1. alpha-quartz silicon dioxide, P_Si–Mg_Si complex, spin-polarized, total moment 1 μB at charge state +2 and 0 μB at charge state +1: r2SCAN meta-GGA (remark: it has rearranged away from the named sites; the spin is unsure; one charge would lose its carrier to a band) configuration-coordinate difference ΔQ between the q = +2 and q = +1 equilibrium geometries 3.17 amu^½ Å, maximum displacement of any atom between the q = +2 and q = +1 geometries 0.40 Å
2. monoclinic zirconium oxide (#14), Mg_Zr, spin-polarized, total moment 1 μB at charge state -1 and 0 μB at charge state -2: HSE06 hybrid DFT (remark: one charge is never the lowest (negative U)) configuration-coordinate difference ΔQ between the q = -1 and q = -2 equilibrium geometries 2.51 amu^½ Å, maximum displacement of any atom between the q = -1 and q = -2 geometries 0.17 Å
3. monoclinic hafnium dioxide (#14), V_O–Sc_Hf complex, O site with Hf coordination number 4 and average bond distance 2.20 Å, supercell moment 0 μB for charge -1, 1 μB for charge -2: HSE06 hybrid DFT (remark: the pair isn't bound at some charges) configuration-coordinate difference ΔQ between the q = -1 and q = -2 equilibrium geometries 2.12 amu^½ Å, maximum displacement of any atom between the q = -1 and q = -2 geometries 0.09 Å
4. interstitial H near the interface of pseudomorphic Ge on Si(001), 0.0 Å into the Si from interface 1, bonded to 1 Ge + 1 Si at charge +1, bonded to 1 Si at charge -1: HSE06 hybrid DFT (remark: one site in one model; one charge is only metastable; this method missed its lab check; includes rebonding) configuration-coordinate difference ΔQ between the +1 and -1 charge states 6.6 amu^½ Å
5. O vacancy near the interface of HfO2/SiO2 on Si(001), located 4.6 Å into the amorphous HfO2 film from interface 3, the second SiO2/HfO2 interface, bonded to 3 Hf atoms: HSE06 hybrid DFT (remark: one site in one model; one charge is only metastable; includes a wider rearrangement of the stack; not converged with the cell's size; a lower structure may be missing; this method missed its lab check; includes rebonding) configuration-coordinate difference ΔQ between the +2 and +1 charge states 38.5 amu^½ Å
6. rutile stannic oxide (#136), vanadium-on-Sn substitution, spin-polarized, total moment 1 μB at charge state 0 and 2 μB at charge state -1: r2SCAN meta-GGA (remark: one charge would lose its carrier to a band) configuration-coordinate difference ΔQ between the q = 0 and q = -1 equilibrium geometries 0.97 amu^½ Å, maximum displacement of any atom between the q = 0 and q = -1 geometries 0.07 Å
7. 3C-carborundum, Si_C, spin-polarized, total moment 1 μB at charge state +1 and 0 μB at charge state 0: HSE06 hybrid DFT configuration-coordinate difference ΔQ between the q = +1 and q = 0 equilibrium geometries 0.71 amu^½ Å, maximum displacement of any atom between the q = +1 and q = 0 geometries 0.05 Å
8. zinc-blende GaAs (F-43m), O on As's site next to interstitial H, net spin 1 μB at charge +1 and 0 μB at charge 0, in a metastable form at charge 0: DD-r2SCAN (remark: one charge is never the lowest (negative U); it has rearranged away from the named sites) configuration-coordinate difference ΔQ between the q = +1 and q = 0 equilibrium geometries 9.77 amu^½ Å, maximum displacement of any atom between the q = +1 and q = 0 geometries 0.77 Å